Sr3Ge2B6O16 (space group P-1) was studied in DFT-r2SCAN, where its Pugh ratio (K/G) equals 1.80, its compressional wave velocity equals 6.24 km/s, its transverse sound velocity equals 3.53 km/s, its Debye sound velocity vD equals 3.92 km/s, its Debye temperature TD equals 526 K and its minimal lattice thermal conductivity (k_min) equals 1.5 W/(m K).
Cs3KAg2Sb2 (space group Pm) was studied in r²SCAN+rVV10, where its Pugh ratio (K/G) equals 2.57, its compressional wave velocity equals 2.38 km/s, its transverse sound velocity equals 1.21 km/s, its Debye sound velocity vD equals 1.35 km/s, its Debye temperature TD equals 119 K and its minimal lattice thermal conductivity (k_min) equals 0.23 W/(m K).
TiCu8 (space group I4/mmm) was studied in DFT-r2SCAN (remark: metallic, and in good metals electrons carry most of the heat), where its Pugh ratio (K/G) equals 3.34, its compressional wave velocity equals 5.07 km/s, its transverse sound velocity equals 2.34 km/s, its Debye sound velocity vD equals 2.64 km/s, its Debye temperature TD equals 343 K and its minimal lattice thermal conductivity (k_min) equals 1.0 W/(m K).
Within DFT-r2SCAN, FeCuSn₄ (space group I4/mcm, tetragonal) (remark: metallic, and in good metals electrons carry most of the heat) is found to have a Pugh ratio (K/G) of 2.53, a compressional wave velocity of 3.66 km/s, a transverse sound velocity of 1.86 km/s, a Debye sound velocity vD of 2.09 km/s, a Debye temperature TD of 228 K and a minimal lattice thermal conductivity (k_min) of 0.55 W/(m K).
Within DFT-r2SCAN, LaY₂Pd₄Ga₂ (space group C2/m, monoclinic) (remark: metallic, and in good metals electrons carry most of the heat) is found to have a Pugh ratio (K/G) of 3.65, a compressional wave velocity of 4.11 km/s, a transverse sound velocity of 1.84 km/s, a Debye sound velocity vD of 2.07 km/s, a Debye temperature TD of 224 K and a minimal lattice thermal conductivity (k_min) of 0.57 W/(m K).
perovskite-type rubidium niobate (space group Amm2, orthorhombic) was studied in DFT-r2SCAN, where its Pugh ratio (K/G) equals 2.27, its compressional wave velocity equals 5.22 km/s, its transverse sound velocity equals 2.75 km/s, its Debye sound velocity vD equals 3.08 km/s, its Debye temperature TD equals 382 K and its minimal lattice thermal conductivity (k_min) equals 1.0 W/(m K).
Ti₂CrPt₉ (space group P4/mmm, tetragonal) was studied in DFT-r2SCAN (remark: metallic, and in good metals electrons carry most of the heat), where its Pugh ratio (K/G) equals 2.29, its compressional wave velocity equals 4.73 km/s, its transverse sound velocity equals 2.48 km/s, its Debye sound velocity vD equals 2.78 km/s, its Debye temperature TD equals 335 K and its minimal lattice thermal conductivity (k_min) equals 0.89 W/(m K).
MnCr₂Se₄ (space group C2/m, monoclinic) was studied in DFT-r2SCAN, where its Pugh ratio (K/G) equals 1.72, its compressional wave velocity equals 4.48 km/s, its transverse sound velocity equals 2.56 km/s, its Debye sound velocity vD equals 2.85 km/s, its Debye temperature TD equals 310 K and its minimal lattice thermal conductivity (k_min) equals 0.71 W/(m K).
Within DFT-r2SCAN, Ca₆MgNi (space group R3̄m, rhombohedral) (remark: metallic, and in good metals electrons carry most of the heat) is found to have a Pugh ratio (K/G) of 3.02, a compressional wave velocity of 3.92 km/s, a transverse sound velocity of 1.88 km/s, a Debye sound velocity vD of 2.11 km/s, a Debye temperature TD of 189 K and a minimal lattice thermal conductivity (k_min) of 0.39 W/(m K).
Within DFT-r2SCAN, SrIrAgGe (space group P4/nmm, tetragonal) (remark: metallic, and in good metals electrons carry most of the heat) is found to have a Pugh ratio (K/G) of 2.69, a compressional wave velocity of 3.32 km/s, a transverse sound velocity of 1.65 km/s, a Debye sound velocity vD of 1.86 km/s, a Debye temperature TD of 194 K and a minimal lattice thermal conductivity (k_min) of 0.46 W/(m K).
monoclinic TlGaS2 (space group C2/c) was studied in r²SCAN+rVV10, where its Pugh ratio (K/G) equals 3.52, its compressional wave velocity equals 3.09 km/s, its transverse sound velocity equals 1.40 km/s, its Debye sound velocity vD equals 1.58 km/s, its Debye temperature TD equals 162 K and its minimal lattice thermal conductivity (k_min) equals 0.39 W/(m K).
Within DFT-r2SCAN, Sc7Ru2Te2 (space group Imm2) (remark: metallic, and in good metals electrons carry most of the heat) is found to have a Pugh ratio (K/G) of 2.11, a compressional wave velocity of 4.98 km/s, a transverse sound velocity of 2.68 km/s, a Debye sound velocity vD of 3.00 km/s, a Debye temperature TD of 318 K and a minimal lattice thermal conductivity (k_min) of 0.73 W/(m K).
Within r²SCAN+rVV10, C₁₄H₂₆N₂O₁₀ (space group P1, triclinic) is found to have a Pugh ratio (K/G) of 2.23, a compressional wave velocity of 4.41 km/s, a transverse sound velocity of 2.34 km/s, a Debye sound velocity vD of 2.61 km/s, a Debye temperature TD of 389 K and a minimal lattice thermal conductivity (k_min) of 1.3 W/(m K).
Y₃Sb₂P (space group P3̄m1, trigonal) was studied in r²SCAN+rVV10 (remark: metallic, and in good metals electrons carry most of the heat), where its Pugh ratio (K/G) equals 1.59, its compressional wave velocity equals 4.94 km/s, its transverse sound velocity equals 2.89 km/s, its Debye sound velocity vD equals 3.20 km/s, its Debye temperature TD equals 318 K and its minimal lattice thermal conductivity (k_min) equals 0.66 W/(m K).
Within DFT-r2SCAN, YGaSn₂ (space group I4/mmm, tetragonal) (remark: metallic, and in good metals electrons carry most of the heat) is found to have a Pugh ratio (K/G) of 1.80, a compressional wave velocity of 4.05 km/s, a transverse sound velocity of 2.29 km/s, a Debye sound velocity vD of 2.55 km/s, a Debye temperature TD of 264 K and a minimal lattice thermal conductivity (k_min) of 0.58 W/(m K).
Within DFT-r2SCAN, ZrNiCu (space group Cmcm, orthorhombic) (remark: metallic, and in good metals electrons carry most of the heat) is found to have a Pugh ratio (K/G) of 2.69, a compressional wave velocity of 5.42 km/s, a transverse sound velocity of 2.70 km/s, a Debye sound velocity vD of 3.03 km/s, a Debye temperature TD of 368 K and a minimal lattice thermal conductivity (k_min) of 1.0 W/(m K).